## monoclinic VO(SeO3) (P2_1/c)
r²SCAN+U results
elastic constant (C11): 53.0 GPa
elastic constant (C12): 30.8 GPa
elastic constant (C13): 34.0 GPa
elastic constant (C22): 182 GPa
elastic constant (C23): 81.2 GPa
elastic constant (C33): 151 GPa

## orthorhombic Ag3Zn2Ga (Cmcm)
DFT (r2SCAN) results
reflectance (450 nm): 79 %
reflectance (550 nm): 78 %
reflectance (633 nm): 79 %
reflectance (650 nm): 79 %